With HSE06, we obtain for a complex of Cr in an interstitial position and substitutional Au in Si-I (charge -1, spin 2, about Cs symmetry, nucleus: Cr with 9 Si at 2.48 to 2.80 Å and 1 Au at 2.59 Å, part of the defect and with the most spin) (remark: transition-metal guests' couplings missed their lab check; sensitive to the k-mesh; rough, as it's sensitive to the k-mesh; the orbital term is left out, and may be large) an isotropic ⁵³Cr hyperfine coupling a of 11.8 MHz and an axial ⁵³Cr hyperfine coupling b (A∥ = a + 2b) of -1.25 MHz.
Calculations on a Cr substitutional on Si in sinoite (Si2N2O) (charge +1, spin 1/2, about C1 symmetry, nucleus: Cr with 1 O at 1.70 Å and 3 N at 1.75 to 1.77 Å, part of the defect and with the most spin) with PBEsol on HSE06 geometries (remark: transition-metal guests' couplings missed their lab check; the orbital term is left out, and may be large) yield an isotropic ⁵³Cr hyperfine coupling a of 20.5 MHz and an axial ⁵³Cr hyperfine coupling b (A∥ = a + 2b) of -20.1 MHz.
With PBEsol on HSE06 geometries, we obtain for Cr on Hf's site in HfZrO4 [Pc] (polar orthorhombic phase, Hf and Zr in alternate (001) planes, charge +1, spin 1/2, about C1 symmetry, nucleus: Cr with 6 O at 1.61 to 2.13 Å, part of the defect and with the most spin) (remark: transition-metal guests' couplings missed their lab check; may be spin-contaminated; the orbital term is left out, and may be large) an isotropic ⁵³Cr hyperfine coupling a of 25.9 MHz and an axial ⁵³Cr hyperfine coupling b (A∥ = a + 2b) of 25.7 MHz.